Calculated properties

compound & space group & method & magnetization M [μ_B/atom] \\
\hline
YNi4B4 & P42/nmc & r2SCAN & 0.00 \\
LuThRh & Pnma & r2SCAN & 0.00 \\
B3 AgBr & - & r2SCAN & 0.00 \\
elpasolite K2NaScF6 & Fm-3m & r2SCAN & 0.00 \\